With PBE0-D3(BJ) on r2SCAN+rVV10 geometries, we obtain for the reaction Si-N + H2 → Si-H + H-N of one molecule with one Si-N bond in glassy Si3N4 (at a typical 1.74 Å bond making Si–N–Si angles of 93° and 145°, target Si bonded to 4 N, leaving N to 3 Si) (remark: the same calculation in r2SCAN+rVV10 missed its lab check on reaction energies; a learned potential made the glass; the attacked bond doesn't fully break) a ΔE_rxn (vs. free molecule + empty glass, negative = favourable) of 0.88 eV. Calculations on the dissociation of adsorbed CCHCHCCCHO into adsorbed CCHCHCCCO and H on Ir(211) with optB88-vdW//rev-vdW-DF2 (remark: not checked against measurements) yield a reaction energy at infinite separation of the adsorbed species of -0.07 eV. With r2SCAN+rVV10//rev-vdW-DF2, we obtain for surface decomposition of CH2CC* to CHCC* + H* on the Si termination of NiSi2(111) (remark: not checked against measurements) a reaction energy at infinite separation of the adsorbed species of 0.51 eV. With ωB97M-V//r2SCAN+rVV10, we obtain for the reaction O-H* + O-Mg(C5H5)* → (O)2Mg* + CpH (later ligand exchange; following O-H* + MgCp2 → O-Mg(C5H5)* + CpH; the grafted Mg is bonded to one O and two OH of the surface) on hydroxylated MgO(111), with 13.1 bridging OH per nm² (0.91 nm² cell) (remark: not checked against measurements) a ΔE_rxn (separated products) of 2.68 eV. Calculations on the etch step (*Si)3Si• + Br2(g) → (*Si)3SiBr + Br(g) (the dangling bond taking Br from Br2) on hydrogen-terminated silicon (111) with one Si-H bond per top-layer atom (simulation box with 1.15 nm² in-plane area) with r2SCAN+rVV10 (remark: not checked against measurements; without the halogen atom's spin-orbit coupling) yield a ΣE(isolated products) − ΣE(isolated reactants) of -1.51 eV and an energy change on forming the adsorbed products from the separated reactants of -1.97 eV. With optB88-vdW//rev-vdW-DF2, we obtain for the reaction Ru(PhEt)(chd)* → Ru(cyclo[C(CHCH3)CHCHCHCHCH])(chd)* + H* on Ru(0001) (PhEt: ethylbenzene, chd: 1,3-cyclohexadiene) (remark: this method puts whole depositions too far uphill) a reaction energy at infinite separation of the adsorbed species of -2.49 eV. Calculations on the reaction Si-O + H2S → Si-SH + H-O of one molecule with one Si-O bond in glassy SiO2 (breaking one 1.64 Å bond, chosen for its low saddle-point energy, between an attacked Si with 4 O ligands and a leaving O linking 2 Si at an angle of 128°) with PBE0-D3(BJ) on r2SCAN+rVV10 geometries (remark: the same calculation in r2SCAN+rVV10 missed its lab check on reaction energies; a learned potential made the glass) yield a ΔE_rxn (vs. free molecule + empty glass, negative = favourable) of 0.11 eV. Calculations on the dissociation of adsorbed CH3I into adsorbed CH3 and I on W(110) with rev-vdW-DF2 (remark: not checked against measurements) yield a reaction energy at infinite separation of the adsorbed species of -2.19 eV. With r2SCAN+rVV10, we obtain for the reaction O-H* + Mo(MeCp)(CO)2(NO) → O-Mo(CO)2(NO)* + MeCpH (Mo(MeCp)(CO)2(NO) = dicarbonyl(methylcyclopentadienyl)(nitrosyl)molybdenum) at a full inhibitor layer of acetylacetone (enol) (bound by Hacac + OH* → C5H7O2* + H2O; 3.6 per nm²) on a-Al2O3 (7.2 OH/nm²) (1.11 nm² of surface per supercell) (remark: not checked against measurements; a surface atom is drawn up, over an unknown barrier; one patch of a glass that a learned potential made; the slab has a lower form) a ΔE_rxn (separated reactants → adsorbed products) of 1.96 eV and a ΔEr for non-interacting reactants going to non-interacting products of 1.72 eV. Calculations on the reaction [O]* + Mo(CO)6 → [O]Mo(CO)5* + CO at a full inhibitor layer of butanoic acid (bound by nPrCOOH → C4H7O* + O* + ½ H2; 3.9 per nm²), less one molecule per cell, on pristine Mo(110) (1.54 nm² of surface per supercell) with r2SCAN+rVV10 (remark: not checked against measurements; other bonds change too) yield a ΔE_rxn (separated reactants → adsorbed products) of -1.60 eV and a ΔEr for non-interacting reactants going to non-interacting products of -0.73 eV. Calculations on Al(C2H5)F(ads) → AlF(ads) + C2H5(ads) on Al3Ta(110) with Al termination with RPBE//rev-vdW-DF2 (remark: this method puts whole depositions too far uphill) yield a reaction energy at infinite separation of the adsorbed species of 0.59 eV. With rev-vdW-DF2, we obtain for the elementary step CH3CH* + * → CH3* + CH* on Pt(111) (remark: not checked against measurements) a reaction energy at infinite separation of the adsorbed species of -0.38 eV. Calculations on the reaction Cu(CH3CH(CH2)CH3)* → Cu(CH3C(CH2)CH3)* + H* on Al-terminated θ-CuAl2(001) with optB88-vdW//rev-vdW-DF2 (remark: this method puts whole depositions too far uphill) yield a reaction energy at infinite separation of the adsorbed species of 0.13 eV. With rev-vdW-DF2//r2SCAN+rVV10, we obtain for the reaction O-H* + Hf(OtBu)4 → O-Hf(OtBu)3* + tBuOH (Hf(OtBu)4 = tetrakis(tert-butoxo)hafnium) on a-Ta2O5 (4.7 OH/nm²) (1.27 nm² of surface per supercell) (remark: not checked against measurements; one patch of a glass that a learned potential made; the slab has a lower form) a ΔE_rxn (separated reactants → adsorbed products) of -1.95 eV, a ΔEr for non-interacting reactants going to non-interacting products of -1.13 eV and an E_des of the gaseous product of 0.82 eV. With RPBE//rev-vdW-DF2, we obtain for the reaction Pt(CH3)(cod)* → Pt(cod)* + CH3* on Si-terminated PtSi(011) (axes b < a < c) (cod: 1,5-cyclooctadiene) (remark: this method puts whole depositions too far uphill) a reaction energy at infinite separation of the adsorbed species of -1.76 eV. With rev-vdW-DF2, we obtain for N(CH3)2 transfer from adsorbed Al(N(CH3)2)2Br to the Al-terminated Al3Ti(110) surface to leave adsorbed Al(N(CH3)2)Br (remark: this method puts whole depositions too far uphill) a reaction energy at infinite separation of the adsorbed species of 0.01 eV. With r2SCAN+rVV10//rev-vdW-DF2, we obtain for the Ta(NH3)Cl5*-to-Ta(HCl)(NH2)Cl4* step on an ε-TaN(10-11) slab terminated by N atoms (remark: this method puts whole depositions too far uphill) a reaction energy at infinite separation of the adsorbed species of 3.14 eV. With r2SCAN+rVV10//rev-vdW-DF2, we obtain for Ti(NH)Cl* → TiCl* + NH* on N/Ti-terminated TiN(100) (remark: this method puts whole depositions too far uphill) a reaction energy at infinite separation of the adsorbed species of 2.36 eV. Calculations on the reaction Rh(hfac)(CO)2* → Rh(hfac)(CO)* + CO* on Rh(211) (hfac: hexafluoroacetylacetonate) with rev-vdW-DF2 (remark: this method puts whole depositions too far uphill) yield a reaction energy at infinite separation of the adsorbed species of -0.49 eV. Calculations on the reaction SiH3* → SiH2* + H* (decomposition of an adsorbed fragment; the group's H moves to a surface Si atom that is three or more bonds from its site, and its Si atom bonds to a surface Ge atom that is two bonds from its site) at the two atoms of one dimer (Si-SiH3 and Si-H) on otherwise clean Si0.5Ge0.5(001)-(2×1) coherently strained to Si (−2.0% strain) (slab model with a 2.36 nm² lateral cell) with HSE06-D3(BJ)//r2SCAN+rVV10 (remark: not checked against measurements; a state with two lone dangling bonds may have a lower, spin-polarized form; one random arrangement of the alloy; the reference surface relaxed to a lower form) yield a reaction energy ΔE of -0.14 eV. With r2SCAN+rVV10//rev-vdW-DF2, we obtain for the dissociation of adsorbed OH into adsorbed H and adsorbed O on the Si-terminated (111) surface of C54 TiSi2 (remark: not checked against measurements) a reaction energy at infinite separation of the adsorbed species of -0.51 eV. Calculations on the reaction Ru(tmm)(CO)3 → Ru(tmm)(CO)2* + CO (Ru(tmm)(CO)3 = tricarbonyl(trimethylenemethane)ruthenium) at a full inhibitor layer of aniline (bound by aniline + OH* → C6H6N* + H2O; 2.7 per nm²) on a-TiO2 (4.1 OH/nm²) (1.46 nm² of surface per supercell) with HSE06-D3(BJ)//r2SCAN+rVV10 (remark: not checked against measurements; one patch of a glass that a learned potential made) yield a ΔE_rxn (separated reactants → adsorbed products) of 0.49 eV and a ΔEr for non-interacting reactants going to non-interacting products of 0.53 eV. Calculations on surface decomposition of CHOH* to HCO* + H* on the Si termination of Mo3Si(110) with r2SCAN+rVV10//rev-vdW-DF2 (remark: not checked against measurements) yield a reaction energy at infinite separation of the adsorbed species of 0.03 eV. Calculations on the dissociation of adsorbed CH3C(C)CH3 into adsorbed CH3C(C)CH2 and H on Ni(111) with rev-vdW-DF2 (remark: not checked against measurements) yield a reaction energy at infinite separation of the adsorbed species of 0.10 eV.